{"formula": "K4CaI6", "sg": "R-3c, #167", "xc": "r2SCAN+rVV10", "magnetic moment [Bohr magnetons per atom]": 0.00}
{"formula": "AgCu15Zn8Si8S32", "sg": "P1, #1", "xc": "r2SCANh", "heat of formation [eV/atom]": -0.72}
{"formula": "CaGeSe2", "sg": "Pm, #6", "xc": "r2SCAN", "theoretical minimum vertical gap between the valence and conduction bands [eV]": 1.00}
{"formula": "SrCa23Ti4O32", "sg": "Cmmm, #65", "xc": "r2SCANh", "heat of formation [eV/atom]": -3.28}
{"formula": "LaNi3Cu2", "sg": "P6/mmm, #191", "case": "(20-21) slab, no spin", "xc": "PBEsol", "surface energy per unit area [J/m2]": 1.80}
{"formula": "NbNi12Ga3", "sg": "P4/mmm, #123", "xc": "r2SCAN", "average volume per atom [Å³/atom]": 11.3}
{"formula": "Ti2Ge3Si", "sg": "Pmma, #51", "case": "carbon in an interstitial position", "xc": "r2SCAN", "binding energy of an extra carbon atom to the host lattice [eV]": -2.55, "relaxation volume of one C interstitial [Å3]": 11.3, "ΔM_tot of the cell on adding one C atom [μ_B]": 0.00}
{"formula": "YHgIn", "sg": "P63mc, #186", "xc": "r2SCAN", "average volume per atom [Å³/atom]": 24.8}
{"formula": "Sr3As4", "sg": "Fdd2, #43", "xc": "r2SCAN+rVV10", "density ρ [g/cm3]": 4.72, "decomposition energy (negative if stable) [meV atom⁻¹]": -11, "atomization energy per atom [eV/atom]": 3.75}
{"formula": "W2O2(PO4)(P2O7)", "sg": "P21/c, #14", "xc": "r2SCAN+U", "density ρ [g/cm3]": 3.95, "decomposition energy (negative if stable) [meV atom⁻¹]": 4}
{"formula": "La3CdAlS7", "sg": "P63, #173", "xc": "HSE06", "average volume per atom [Å³/atom]": 23.4}
{"formula": "LiTa3O8", "sg": "P21/c", "case": "Ru on Ta's site", "xc": "the study of a defect (r2SCAN, against HSE06's band edges)", "defect formation energy (DFE) with EF at the center of the band gap, under defect-favoring growth conditions [eV]": 1.00}
{"formula": "CaSc2O4", "sg": "Fd-3m, #227", "case": "(100) slab", "xc": "band alignment in G0W0 (on r2SCAN's bands)", "G0W0 ionization potential of the most stable surface [eV]": 6.89, "G0W0 electron affinity [eV]": 0.31}
{"formula": "Ba3P14", "sg": "P21/c, #14", "xc": "HSE06", "theoretical minimum vertical gap between the valence and conduction bands [eV]": 2.47, "theoretical band gap with SOC [eV]": 2.38}
{"formula": "ZrV2O6", "sg": "Cm, #8", "xc": "r2SCAN+U", "largest atom-resolved magnetic moment [μ_B]": 0.76, "net magnetization [T]": 0.00, "energy gain of the FM state over the most stable alternative spin configuration [meV per magnetic atom]": -5}
{"formula": "KBaVO4", "sg": "Pnma", "case": "(101) surface", "xc": "r2SCAN+rVV10", "ionisation energy [eV]": 5.43}